Calculated properties

compound & space group & system & method & remark & result \\
\hline
orthorhombic Sr$_{2}$AgZn & Amm2 & - & rev-vdW-DF2 & - & lowest zone-centre optic mode frequency (negative when imaginary) 79.92 cm^-1 \\
tetragonal CuRh$_{3}$ & I4/mmm & - & hybrid DFT (HSE06) & - & lowest zone-centre optic mode frequency (negative when imaginary) 176.6 cm^-1 \\
cubic PtZnAgSb & F$\bar{4}$3m & - & hybrid DFT (HSE06) & - & lowest zone-centre optic mode frequency (negative when imaginary) -29.58 cm^-1 \\
orthorhombic TiAl$_{2}$Si & Cmcm & - & hybrid DFT (HSE06) & - & lowest zone-centre optic mode frequency (negative when imaginary) 126.2 cm^-1 \\
Ti2TaMo3 & Cmmm & +1% uniaxial strain along [100] & hybrid DFT (HSE06) & - & lowest zone-centre optic mode frequency (negative when imaginary) 114.7 cm^-1 \\
tetragonal LiInSe$_{2}$ & P$\bar{4}$m2 & - & PET-MAD-S 1.6 (machine-learned potential) & - & lowest zone-centre optic mode frequency (negative when imaginary) 64.96 cm^-1 \\
Ca2V2O7 & P-1 & +1.5% uniaxial strain along [010] & DFT (r2SCAN) & - & lowest zone-centre optic mode frequency (negative when imaginary) 66.68 cm^-1; orientationally averaged electronic relative permittivity ε$_{r}$,∞ 3.752; zero-frequency electronic refractive index (directional average) 1.937 \\
Ba2Rh & P-3m1 & on the lattice of Ba2Au & PET-OMAD-S (machine-learned potential) & - & lowest zone-centre optic mode frequency (negative when imaginary) 55.78 cm^-1 \\
tetragonal ordered Cd$_{0.25}$Zn$_{0.75}$S & P$\bar{4}$m2 & - & DFT (r2SCAN) & - & lowest zone-centre optic mode frequency (negative when imaginary) 55.61 cm^-1; average lattice thermal conductivity at 300 K 12.71 W/m·K; phonon thermal conductivity perpendicular to the c-axis at 300 K 14.11 W/m·K; isotopically pure lattice thermal conductivity κ$_{pure}$ at 300 K, averaged over x, y and z 13.51 W/m·K \\
trigonal ordered MnSe$_{0.125}$Te$_{0.875}$ & P3m1 & - & hybrid DFT (HSE06) & not the ground state & lowest zone-centre optic mode frequency (negative when imaginary) 16.74 cm^-1 \\
Mg2HfZn3 & P4/mmm & - & DFT-PBEsol & - & lowest zone-centre optic mode frequency (negative when imaginary) 86.79 cm^-1 \\
tetragonal Al$_{2}$Se$_{5}$ & I4/m & +1% biaxial strain in the (001) plane & PBEsol+D3(BJ)-ATM & - & lowest zone-centre optic mode frequency (negative when imaginary) 100.2 cm^-1; orientationally averaged electronic relative permittivity ε$_{r}$,∞ 10.92; zero-frequency electronic refractive index (directional average) 3.304; birefringence Δn (n$_{e}$ − n$_{o}$) -0.861 \\
Zn4AsPN6 & Cm & - & hybrid DFT (HSE06) & - & lowest zone-centre optic mode frequency (negative when imaginary) 129.0 cm^-1 \\
hexagonal W$_{3}$Te$_{4}$ & P6$_{3}$/m & +1.5% uniaxial strain along [1-100] & DFT (r2SCAN) & - & lowest zone-centre optic mode frequency (negative when imaginary) 43.33 cm^-1 \\
Ti5Te & Cmmm & at 8 GPa & DFT-PBEsol & - & lowest zone-centre optic mode frequency (negative when imaginary) -80.70 cm^-1 \\
rhombohedral La$_{2}$Ge$_{2}$Se & R$\bar{3}$m & +2.25% shear strain between [0001] and [11-20] & DFT (r2SCAN) & - & lowest zone-centre optic mode frequency (negative when imaginary) 85.29 cm^-1 \\